DFT results

BSc3Sn (Pm-3m)
functional: MACE-MPA-0 (machine-learned potential)
shear modulus (Hill average): 61.45 GPa
Young's modulus (Hill average): 143.1 GPa
elastic constant C11: 161.6 GPa
elastic constant C12: 25.67 GPa
elastic constant C44: 57.45 GPa
Poisson's ratio (Hill average): 0.164

Ag4Bi3Sb (P-6m2)
functional: MACE-MPA-0 (machine-learned potential)
shear modulus (Hill average): 10.75 GPa
Young's modulus (Hill average): 30.17 GPa
elastic constant C11: 61.06 GPa
elastic constant C12: 53.69 GPa
elastic constant C13: 40.03 GPa
elastic constant C33: 80.79 GPa

GaIn2Sb3 (P3m1)
functional: PET-OMat-S (machine-learned potential)
shear modulus (Hill average): 18.78 GPa
Young's modulus (Hill average): 48.29 GPa
elastic constant C11: 66.20 GPa
elastic constant C12: 25.62 GPa
elastic constant C13: 20.00 GPa
elastic constant C33: 74.39 GPa

InP (P63mc), on the lattice of InAs
functional: PBEsol
shear modulus (Hill average): 29.68 GPa
Young's modulus (Hill average): 70.62 GPa
elastic constant C11: 80.77 GPa
elastic constant C12: 20.96 GPa
elastic constant C13: 11.73 GPa
elastic constant C33: 91.03 GPa
experiment: unstrained InP (zincblende, F-43m): shear modulus 36.5 GPa (isotropic polycrystal average), Young's modulus 93.8 GPa (isotropic polycrystal average)

CoGe2Ni3Si2 (Pmm2)
functional: PET-OMat-S (machine-learned potential)
remark: doubtful
shear modulus (Hill average): 49.00 GPa
Young's modulus (Hill average): 133.3 GPa
Poisson's ratio (Hill average): 0.360
longitudinal speed of sound in a polycrystal: 5.520 km/s
transverse speed of sound in a polycrystal: 2.583 km/s
elastic Debye temperature: 374.7 K

AsGa4P3 (Cm)
functional: PET-OMat-S (machine-learned potential)
shear modulus (Hill average): 46.01 GPa
Young's modulus (Hill average): 113.7 GPa
Poisson's ratio (Hill average): 0.235
Vickers hardness (empirical estimate): 6.948 GPa
longitudinal speed of sound in a polycrystal: 5.559 km/s
transverse speed of sound in a polycrystal: 3.271 km/s

LaO2SeTi (P4/mmm)
functional: MACE-MPA-0 (machine-learned potential)
shear modulus (Hill average): 38.64 GPa
Young's modulus (Hill average): 105.8 GPa
elastic constant C11: 248.1 GPa
elastic constant C12: 164.2 GPa
elastic constant C13: 48.53 GPa
elastic constant C33: 228.3 GPa

BaO2Pd (P4/mmm)
functional: PBE
shear modulus (Hill average): 52.11 GPa
Young's modulus (Hill average): 132.3 GPa
highest zone-centre vibration of the computed cell: 510.6 cm⁻¹
Poisson's ratio (Hill average): 0.270
longitudinal speed of sound in a polycrystal: 4.880 km/s
transverse speed of sound in a polycrystal: 2.740 km/s

GeSi (R3)
functional: PBEsol
shear modulus (Hill average): 55.53 GPa
Young's modulus (Hill average): 135.9 GPa
elastic constant C11: 164.9 GPa
elastic constant C12: 46.52 GPa
elastic constant C13: 31.37 GPa

InN (F-43m)
functional: r2SCAN
shear modulus (Hill average): 55.18 GPa
Young's modulus (Hill average): 146.2 GPa
elastic constant C11: 177.7 GPa
elastic constant C12: 119.5 GPa
elastic constant C44: 84.57 GPa
Poisson's ratio (Hill average): 0.325

MoO6Tl2 (P-31m)
functional: PET-OMat-S (machine-learned potential)
shear modulus (Hill average): 54.37 GPa
Young's modulus (Hill average): 145.0 GPa
elastic constant C11: 236.1 GPa
elastic constant C12: 119.9 GPa
elastic constant C13: 101.9 GPa
elastic constant C33: 196.0 GPa

Ba3O9Sn2Ta (P4/mmm)
functional: SevenNet-0 (machine-learned potential)
shear modulus (Hill average): 74.84 GPa
Young's modulus (Hill average): 183.9 GPa
elastic constant C11: 239.2 GPa
elastic constant C12: 68.60 GPa
elastic constant C13: 54.66 GPa
elastic constant C33: 191.0 GPa

Fe3CoPtNi (P4mm)
functional: EAM (force field)
remark: doubtful: it relaxed to a cell whose proportions differ from the given one's by over 8%
shear modulus (Hill average): 68.57 GPa
Young's modulus (Hill average): 184.0 GPa
elastic constant C11: 237.0 GPa
elastic constant C12: 183.1 GPa
elastic constant C13: 171.8 GPa
elastic constant C33: 222.3 GPa

WMo2N3 (P-6m2)
functional: MACE-MPA-0 (machine-learned potential)
shear modulus (Hill average): 216.0 GPa
Young's modulus (Hill average): 556.6 GPa
elastic constant C11: 707.1 GPa
elastic constant C12: 326.9 GPa
elastic constant C13: 245.6 GPa
elastic constant C33: 897.3 GPa

Mg2Na4S3Se (P1)
functional: SevenNet-l3i5 (machine-learned potential)
shear modulus (Hill average): 11.75 GPa
Young's modulus (Hill average): 30.17 GPa
highest zone-centre vibration of the computed cell: 302.1 cm⁻¹
energy relative to the Fmm2 order: 0.756 meV/atom
Poisson's ratio (Hill average): 0.284
longitudinal speed of sound in a polycrystal: 4.400 km/s

half-Heusler NiSnTi
functional: PW91
shear modulus (Hill average): 66.35 GPa
Young's modulus (Hill average): 169.0 GPa
elastic constant C11: 218.1 GPa
elastic constant C12: 77.77 GPa
elastic constant C44: 63.92 GPa
experiment: shear modulus 67.5 GPa (half-Heusler, isotropic polycrystal, printed as c44, RUS), Young's modulus 171.6 GPa (half-Heusler, polycrystal, RUS)

KAgBr2 (P-3m1)
functional: PET-MAD-S 1.6 (machine-learned potential)
shear modulus (Hill average): 8.56 GPa
Young's modulus (Hill average): 23.17 GPa
elastic constant C11: 38.42 GPa
elastic constant C12: 20.30 GPa
elastic constant C13: 18.40 GPa
elastic constant C33: 44.83 GPa

CoCuNi6 (P4/mmm)
functional: MACE-MPA-0 (machine-learned potential)
shear modulus (Hill average): 94.16 GPa
Young's modulus (Hill average): 243.7 GPa
elastic constant C11: 276.6 GPa
elastic constant C12: 154.9 GPa
elastic constant C13: 159.8 GPa
elastic constant C33: 273.8 GPa

Ag3CuIn8 (C222)
functional: PET-OMat-S (machine-learned potential)
remark: doubtful: it relaxed to a cell whose proportions differ from the given one's by over 8%
shear modulus (Hill average): 7.87 GPa
Young's modulus (Hill average): 22.44 GPa
Poisson's ratio (Hill average): 0.425
longitudinal speed of sound in a polycrystal: 2.754 km/s
transverse speed of sound in a polycrystal: 0.993 km/s
elastic Debye temperature: 118.7 K

Mg2CoAg (P4/mmm)
functional: PET-OMat-S (machine-learned potential)
shear modulus (Hill average): 34.29 GPa
Young's modulus (Hill average): 89.28 GPa
elastic constant C11: 109.1 GPa
elastic constant C12: 59.09 GPa
elastic constant C13: 65.11 GPa
elastic constant C33: 83.48 GPa

As2In5P2Sb (Imm2)
functional: PBEsol
remark: doubtful
shear modulus (Hill average): 25.64 GPa
Young's modulus (Hill average): 66.79 GPa
Poisson's ratio (Hill average): 0.303
Vickers hardness (empirical estimate): 3.871 GPa
longitudinal speed of sound in a polycrystal: 4.118 km/s
transverse speed of sound in a polycrystal: 2.191 km/s

TiP-type AsZr
functional: PET-OMat-S (machine-learned potential)
shear modulus (Hill average): 62.60 GPa
Young's modulus (Hill average): 158.9 GPa
elastic constant C11: 165.5 GPa
elastic constant C12: 75.82 GPa
elastic constant C13: 91.92 GPa
elastic constant C33: 187.6 GPa

Pt2Ru2GeSi3 (Pm)
functional: SevenNet-0 (machine-learned potential)
shear modulus (Hill average): 34.53 GPa
Young's modulus (Hill average): 94.90 GPa

IrO8TiW2 (Cmm2)
functional: PET-OMat-S (machine-learned potential)
remark: doubtful: it relaxed to a cell whose proportions differ from the given one's by over 8%
shear modulus (Hill average): 80.54 GPa
Young's modulus (Hill average): 215.8 GPa
Poisson's ratio (Hill average): 0.340
longitudinal speed of sound in a polycrystal: 6.145 km/s
transverse speed of sound in a polycrystal: 3.028 km/s
elastic Debye temperature: 447.2 K